Calculated properties

- Zr2Si (I4/mcm), on the lattice of Zr2Ge: HSE06 hybrid DFT lowest q = 0 optical phonon frequency ν$_{opt}$ (minus sign if imaginary) 141.0 cm-1
- BaMg$_3$La$_2$ (P4/mmm), uniaxial [110] strain of -4.5%: r2SCAN meta-GGA (remark: without LO-TO splitting) highest optical phonon frequency at Γ 216 cm-1
- AgBPbO$_4$ (I$\bar{4}$): r²SCAN+rVV10 DOS within ~0.2 eV of E$_F$ 0.274 states/eV per atom
- SrPbWO$_6$ (P312): DFT (PBEsol) (remark: without LO-TO splitting) highest optical phonon frequency at Γ 751 cm-1
- V2SiMoC4 (P3m1), -1.5% biaxial strain in the (0001) plane, other dimensions held: PET-MAD-S 1.6 (machine-learned potential) lowest q = 0 optical phonon frequency ν$_{opt}$ (minus sign if imaginary) 77.81 cm-1
- MoRh (R$\bar{3}$m): PET-OMAD-S (machine-learned potential) volume per atom 14 Å³/atom
- Ta$_3$WO$_6$ (R3): DFT-LDA volume per atom 11 Å³/atom
- AlB2 (P6/mmm), -0.5% uniaxial strain along [0001]: DFT-LDA lowest q = 0 optical phonon frequency ν$_{opt}$ (minus sign if imaginary) 309.2 cm-1